DFT results

Bi2RuCaO8 in P2/m, No. 10, V_O (q = 0) (site 1 of 3), 24 atoms per supercell by PBEsol → mean density of states in a window of roughly ±0.4 eV centred on E_F 0.453 states/eV per atom
ordered In0.5Ga2.5N2As in Cm, No. 8 by PBEsol → mean density of states in a window of roughly ±0.4 eV centred on E_F 0.058 states/eV per atom